Computed values

compound, symmetry, method, result
Ba3SrZr2S4Te4, Amm2, N12, theoretical band gap 0.00 eV
Y3AlN, Pm-3m, optB88-vdW, density of states within about 0.4 eV of the Fermi level 0.386 states/eV per atom